First-principles data

1. MgPd3HgIn (No. 156): DFT-r2SCAN discrepancy between the Pd d states below E_F and those of Cu 0.07 eV